{"formula": "BiPd5Sb", "sg": "No. 123", "xc": "r2SCAN", "electronic density of states at the Fermi level N(EF) [per eV per atom]": 0.69}
{"formula": "AsBi3S6", "sg": "No. 36", "xc": "r2SCAN shifted to the HSE06 gap + spin-orbit coupling", "computed absorption threshold measured from the band-gap energy [eV]": 0.06, "lowest photon energy with direct absorption coefficient α_dir ≥ 10 μm⁻¹ [eV]": 1.75, "optical absorption coefficient for vertical transitions at a wavelength of 589 nm [per μm]": 24, "ideal solar cell efficiency η (thickness L = 0.5 μm, direct absorption) [%]": 30.0}
{"formula": "Ag2NpI6", "sg": "R3", "xc": "r2SCAN+rVV10 shifted to the HSE06 gap", "computed absorption threshold measured from the band-gap energy [eV]": 0.06, "lowest photon energy with direct absorption coefficient α_dir ≥ 10 μm⁻¹ [eV]": 1.72, "optical absorption coefficient for vertical transitions at a wavelength of 589 nm [per μm]": 6.4, "ideal solar cell efficiency η (thickness L = 0.5 μm, direct absorption) [%]": 28.7}
{"formula": "Co3Fe2Pt4", "sg": "No. 12", "xc": "r2SCAN", "atomic volume [Å³/atom]": 13}